formula	symmetry	case	functional	γ_surf [J/m2]
(10-1)-oriented monoclinic Ni2Al5Ge surface	P21/m	without spin polarization	r²SCAN	1.2